compound & symmetry & method & total magnetic moment per atom [Bohr magnetons per atom] \\
\hline
phenacite-type lithium molybdate & - & r2SCAN+U & 0.00 \\
β-tellurium trioxide & - & r2SCANh & 0.00 \\
Ba1 F42 Pd7 Zn6 & R$\bar{3}$, no. 148 & r2SCAN0 & 0.00 \\
In1 O4 Rb2 Sc1 & P$\bar{3}$m1, no. 164 & DFT-HSE06 & 0.00 \\